With r2SCAN+rVV10, we obtain for the band of the bend of OH bonded to Hf and two Zr (the lower in wavenumber of 2 such; one mode per cell) at the reacting site after the step O-HfCl3* + H2O → O-HfCl2(OH)* + HCl (earlier: HfCl4 binds at O-H and loses Cl as HCl) on hydroxylated (-111) surface of monoclinic ZrO2 with 4.5 bridging OH groups per nm² (1.3 nm² cell) (remark: not checked against measurements; the product may have lower forms) an infrared intensity per cell for polarization perpendicular to the surface of 23 km/mol. With transition-state theory with Eckart tunneling on r2SCAN-D4//ωB97X-D3(BJ), we obtain for the gas-phase oxidative addition Mo(EtCp)2 + HCl → MoH(EtCp)2Cl (remark: the same calculation in ωB97M-V missed its lab check on rates; needs a change of spin, so may be far slower; may be far slower at low pressure) a log10 of the triplet-channel high-pressure limiting rate coefficient in cm³ molecule⁻¹ s⁻¹ at 100 °C of -10.7, a log10 of the triplet-channel high-pressure limiting rate coefficient in cm³ molecule⁻¹ s⁻¹ at 200 °C of -11.2, a log10 of the triplet-channel high-pressure limiting rate coefficient in cm³ molecule⁻¹ s⁻¹ at 300 °C of -11.6 and a log10 of the triplet-channel high-pressure limiting rate coefficient in cm³ molecule⁻¹ s⁻¹ at 400 °C of -11.8. Calculations on an ordered monolayer of the amine C12H27N (R-NH2 → RNH2*, R = dodecyl) on bare tetragonal W2N(001), of the β-Mo2N type (3.64 molecules per nm², 2 per cell) with rev-vdW-DF2 (remark: not checked against measurements) yield a WF of the uncoated surface of 4.23 eV. With DFT-HSE06, we obtain for Sb on Se's site in rhombohedral Bi2Se3 in R-3m (on the 6c site with 3 Bi neighbours at a mean 2.85 Å, with the pure elements as reservoirs) (remark: an unsure finite-size correction; not checked against measurements) an E_f(q = +5, EF = E_VBM) of -0.18 eV. Calculations on an O atom (bonded to 2 In and 3 Zn; to 1 In and 3 Zn without the defect; 3.62 Å from the defect) at an O vacancy holding two H (charge +2; as one H on metal and a hydroxyl; the missing O was bonded to 2 In and 2 Zn; nearest metals Zn at 1.9 Å, In at 2.4 Å, Zn at 2.7 Å, In at 2.7 Å and Zn at 3.1 Å) in a-In-Zn-O (cation ratio In:Zn = 1:2) with LAK on r2SCAN geometries (remark: such values missed their lab check; a learned potential made the glass) yield an electric quadrupole coupling constant C_Q of the O-17 nucleus of 3.24 MHz. Calculations on an O atom (in C4H13N2O3Si; bonded to 2 O) of the adsorbed product of the step O-SiH(NMe2)2* + O3 → O-Si(NMe2)2(OOOH)* (earlier: SiH(NMe2)3 binds at O-H and loses NMe2 as HNMe2) on OH-terminated α-cristobalite SiO2(101) bearing 4.9 single Si–OH groups per square nanometer (coverage 0.61 per nm²) with r2SCAN ΔSCF on r2SCAN+rVV10 geometries (remark: its lab check passed, but had no case like this; the product may have lower forms; less sure, as electrons probably drifted into a level that the hole pulls down) yield an O 1s BE (vs. E_vac of the adsorbate-free surface, one-point calibration to experiment) of 540.63 eV, an O 1s core-level shift with respect to the substrate line of 2.65 eV and an O 1s final-state shift vs. the substrate line of -0.67 eV. Calculations on the reaction Sc(OiPr)2* + F* → Sc vacancy + ScF(OiPr)2(g) at a top Sc atom (originally bonded to 5 F) on fivefold-coordinated site on ScF3(100) (1.62 nm² cell) with RPBE//r2SCAN+rVV10 (remark: not checked against measurements; a state may be metastable; includes a rearrangement of the surface; the vacancy's form may be peculiar to r2SCAN+rVV10) yield a desorption energy of the etching product of 3.57 eV. With PBEsol ΔSCF on r2SCAN+rVV10 geometries, we obtain for a C atom (in C4H12N2Zr; bonded to 3 H and N; one of 4 alike) of the adsorbed product of the step O-H* + O-Zr(NMe2)3* → (O)2Zr(NMe2)2* + HNMe2 (earlier: Zr(NMe2)4 binds at O-H and loses NMe2 as HNMe2) on amorphous InGaZnO4 with 6.9 OH per nm² (coverage 0.86 per nm²) (remark: not checked against measurements; one small patch, and a learned potential made the glass; the surface is metastable, as it has a lower form; the product may have lower forms) a C 1s XPS binding-energy shift referenced to the 8-atom mean for C bonded to 3 H and N in gaseous Zr[N(CH3)2]4 of -0.85 eV. Calculations on a substrate-free layer, 1.19 nm thick, parallel to the (111) plane of Ag in Fm-3m (5 atomic layers, with 6.9 O atoms/nm² adsorbed in an ordered layer on the top face) with RPBE on rescaled r2SCAN geometries yield a density of states at the Fermi energy per conductor atom of 0.339 states/(eV atom). Calculations on polar Pca2₁ ZrO2 with cation-site fractions of 6.25% Sc and 3.12% Mo (stress-free, one quasi-random Zr29Sc2MoO64 cell, uniform polarization reversal through the tetragonal structure) with DFT-PBEsol (remark: the same calculation in r2SCAN+rVV10 missed its lab check; real films switch at far lower fields) yield a forward intrinsic coercive field (maximum-slope estimate from the switching path) of 8.8 MV/cm and an intrinsic Ec from the steepest slope of the path (backward) of 9.0 MV/cm. Calculations on substitutional iron on the tantalum site (Fe_Ta) in TaN in P-62m (the lowest of the inequivalent sites) with PBEsol on r2SCAN geometries (remark: not checked against measurements; may not be converged with the cell's size) yield a heat of solution of iron (references: bulk Fe and bulk Ta) of 2.54 eV. Calculations on a C atom (in C5H16NSi, which has no bond to the surface; bonded to 3 H and N; one of 2 alike) of reacted SiMe3(NMe2) (turned into C5H16NSi (with H from the slab, with no bond to the surface)) on zinc-blende ZnS(110) with mixed molecular and dissociated H2S, one per top Zn, one third as SH and H (coverage 0.82 per nm²) with r2SCAN ΔSCF on r2SCAN+rVV10 geometries (remark: its lab check passed, but had no case like this; the surface is metastable, as it has a lower form; other products may be lower) yield a C 1s BE (vs. E_vac of the adsorbate-free surface, one-point calibration to experiment) of 291.72 eV. With RPBE, we obtain for In_6 on clean C54 TiSi2(001) (lowest form found, unreacted with the surface) (remark: the same calculation in r2SCAN+rVV10 missed its lab check; rests on an intact structure that is metastable against reacting with the surface; the thin slab distorts; the surface is metastable, as it has a lower form) an energy released per atom when isolated adatoms aggregate into the cluster (positive if exothermic) of 0.20 eV, a detachment energy of one atom to an isolated adatom of 0.35 eV, an energy cost of dividing into two surface-bound clusters with 4 and 2 atoms of 0.20 eV and an energy cost of dividing into two surface-bound clusters with 3 and 3 atoms of 0.52 eV. With DFT-HSE06, we obtain for interstitial germanium (Ge_i) diffusion in GaP (path: the lowest for long-range travel, charge +2) (remark: a rival form or path lies close; not checked against measurements) a lowest principal value of the elastic dipole difference, saddle point minus orientation-averaged ground state (positive = expansive) of -4.1 eV, an intermediate principal value of the saddle-point elastic dipole tensor relative to the orientation-averaged ground state (positive = expansive) of -1.5 eV and a highest principal value of the activation elastic dipole tensor (saddle point minus orientation-averaged ground state, positive for expansion) of 10.7 eV. Calculations on an ordered monolayer of the carboxylic acid C12H24O2 (R-COOH → RCOO* + ½ H2, R = undecyl) on bare W(110) (4.04 molecules per nm², 2 per cell) with rev-vdW-DF2 (remark: a carboxylate has bent over, and binds through its carbon too) yield a number of adsorbate–surface bonds averaged over the molecules of 4 per molecule and a mean C_ads–W_surf bond length of 2.42 Å. With r2SCAN+rVV10 with HSE06 band edges, we obtain for substitutional potassium on the arsenic site (K_As) in As2Se3 in C2/m (on the 4i site with 3 Se neighbours at a mean 2.47 Å, in the growth that favours it most, with chemical potentials relative to the elements of -2.6 eV for K and -0.31 eV for As) (remark: not checked against measurements) an E_f(q = 0, EF = E_VBM) of 1.19 eV, an E_f(q = -2, EF = E_VBM) of 1.68 eV and a formation energy with the Fermi level at midgap of 0.61 eV.